First-principles data

PBE0-D3(BJ) gives the gas-phase reaction SbH2(OEt) → SbH + EtOH (remark: not checked against measurements; the products need a change of spin) a H_TS − H_reactants at 298 K, single step of 187.8 kJ mol⁻¹ and a single-step entropy of activation, ΔS‡, at 298 K and 1 bar of 5 J/(mol K). LC-ωPBE-D3(BJ)/SMD//B3LYP-D4 predicts that the reaction H2O2 + Si(SiH3)2(OSiH3)2 → H2O + Si(SiH3)(OSiH3)3 in aqueous solution (1 molar in pure water, molecules treated as undissociated, explicit solvent omitted) (remark: checked against only a few measurements) has a ΔG_rxn at 25 °C of -537.9 kJ mol⁻¹. DFT-r2SCAN predicts that Si-doped m-HfO2 (P21/c), 6.25 cat% Si (on a (111) polar-phase template at -2% epitaxial strain, in its own energetically favored orientation, one Hf30Si2O64 quasirandom configuration) (remark: not checked against measurements; the monoclinic phase is strongly distorted) has a computed band gap (counting any defect levels) of 4.94 eV. scalar-relativistic Hartree-Fock gives an isolated pair of neutral Cr and Cu atoms (lowest electronic state found, relative to the separate atoms) (remark: not checked against measurements) an interatomic potential at 0.6 Å of 595.1 eV, an interatomic potential at 0.7 Å of 334.4 eV, an interatomic potential at 0.8 Å of 200.4 eV, an interatomic potential at 0.9 Å of 125.1 eV, an interatomic potential at 1 Å of 80.01 eV and an interatomic potential at 1.1 Å of 52.41 eV. r²SCAN+rVV10 with HSE06 band edges predicts that F on the S site in hexagonal CdS (Δμ_i = 0 for all elements, relative to the elemental phases) (remark: not checked against measurements) has a defect formation energy at mid-gap of -1.69 eV and a most stable charge state with the Fermi level at midgap of 1 e. DFT-HSE06 gives a Fe–H defect pair (Fe_Ga–H_i) in hexagonal GaN (charge +1, spin 5/2, about C3v symmetry, nucleus: N with 1 Fe at 1.91 Å and 3 Ga at 1.95 to 1.99 Å, 1.91 Å from the atom with the most spin, mean of 3 alike) a ¹⁴N HFC principal value A_ii (lowest in magnitude) of 2.90 MHz, a ¹⁴N A-tensor eigenvalue of intermediate magnitude of 3.58 MHz, an A(¹⁴N) principal value (largest in magnitude) of 5.63 MHz and a part of the ¹⁴N hyperfine constant a_iso due to core-electron spin polarization of -1.94 MHz. DFT-r2SCAN gives N on O's site next to a vacancy of O in HfO2 in Pca21 (in its lowest form at each charge) (remark: not checked against measurements) a charge-state transition level (1+/0) referenced to the VBM of 3.24 eV, a pressure coefficient of the (+1/0) transition level relative to the valence band maximum of -5 meV/GPa and a d(E_C − E_T)/dp, +1/0 level of 16 meV/GPa. transition-state theory on r²SCAN+rVV10 predicts that MoCl5 adsorbed on a full inhibitor layer of benzenethiol (bound by PhSH + NH2* → C6H5S* + NH3; 3.4 per nm²), less one molecule per cell, on amorphous Si3N4, surface groups: 4.3 NH2/nm² + 4.3 NH/nm² (simulation cell cross-section 1.16 nm²) (remark: not checked against measurements; one patch of a glass that a learned potential made; the slab has a lower form; with estimated vibrations) has an Arrhenius activation energy E_a,des for desorption of the intact molecule, T = 400 °C of 1.23 eV, a log10 of the pre-exponential for desorption of the adsorbed molecule without reaction, in s⁻¹, at 400 °C of 19.1, a log10 of the rate constant for non-dissociative desorption in s⁻¹ at 250 °C of 7.2, a log10 of the rate constant for non-dissociative desorption in s⁻¹ at 400 °C of 9.9 and a log10 of the rate constant for non-dissociative desorption in s⁻¹ at 550 °C of 11.5. r²SCAN + Boltzmann transport with a constant mean free path gives ScNi4Sn in F-43m (r2SCAN structure) (remark: this method missed its lab check; the bands' parts of the mean Hall coefficient nearly cancel, so unequal scattering could change even its sign) a n_H(295 K) from the magnitude of the mean Hall coefficient of 10.9 ×10²² cm⁻³ and a μ_H/λ at 295 K (mean free path λ in nm) of 0.383 cm²/Vs. HSE06 on r²SCAN+rVV10 geometries predicts that a rutile-type TiO2–HfO2 superlattice with (110) interfaces (alternating 3 and 1 cation layers, zero stress, space group Pm) (remark: not checked against measurements; the rutile cell can't hold a distortion that may lower it) has a computed band gap of 3.71 eV. DD-PBE0 predicts that one added water molecule (whole or as two hydroxyls) in amorphous Ga-Zn oxide (Ga:Zn = 1:1) (at a site beside a void where it rests at charge 0 as two hydroxyls, with O bonded to Ga at 1.85 Å, Zn at 1.99 Å, Zn at 2.49 Å, and O bonded to Ga at 1.98 Å, Zn at 2.01 Å, Zn at 2.09 Å, Fermi level at the conduction band minimum, against water vapour) (remark: a learned potential made the glass; not checked against measurements, and a related check on crystals missed; without dispersion; one site in one model; includes a lasting rearrangement of the glass) has a formation energy in charge state 0 of -0.85 eV. optB88-vdW//rev-vdW-DF2 gives CH3C(O)CHCHC(CC)CC* dissociation to CH2C(O)CHCHC(CC)CC* + H* at the (10-11) surface of ruthenium (remark: not checked against measurements) a Δ_rE for separately adsorbed species of -0.46 eV. detailed balance with unit sticking on rev-vdW-DF2 gives SiF2/RuSi(110) (CsCl-type, Ru/Si-terminated) (remark: this method missed its lab check on binding energies) a log10 k_des (s⁻¹) at 200 °C of -7.1, a log10 k_des (s⁻¹) at 300 °C of -3.0 and a log10 k_des (s⁻¹) at 400 °C of -0.1. CCSD(T)//ωB97X-D3(BJ) predicts that the ionizing electron–CoO(OH) collision producing CoO + OH⁺ + 2e in the gas phase (remark: not checked against measurements; some of this molecule's thresholds have a large triples correction) has a thermochemical reaction threshold ΔE(0 K) of 16.90 eV. transition-state theory on r²SCAN+rVV10 gives a single adatom of Co on Mo(110) with one quarter of its top-layer sites taken by In (remark: not checked against measurements; the added element's arrangement is assumed) an adatom hop rate per path along the easy diffusion direction at 25 °C of 0.00035 s⁻¹, an adatom hop rate per path along the easy diffusion direction at 100 °C of 0.59 s⁻¹, an adatom hop rate per path along the easy diffusion direction at 250 °C of 2800 s⁻¹ and an adatom hop rate per path along the easy diffusion direction at 400 °C of 310000 s⁻¹. r²SCAN ΔSCF gives an O atom (bonded to 2 Al at 1.81 Å and 1 W at 2.12 Å; 2.1 Å into the amorphous Al2O3 from the electrode's outer plane) in a stack of metal-insulator-metal structure with W(110) electrodes and an amorphous Al2O3 dielectric (remark: atoms' shifts narrowly missed their lab check; one small model of the interface; the stack has a lower, rebuilt form; the shift's zero is unsure by a few tenths of an eV) an O 1s binding energy shift relative to the average in amorphous Al2O3 at 3 to 5.5 Å from the metal of -1.55 eV.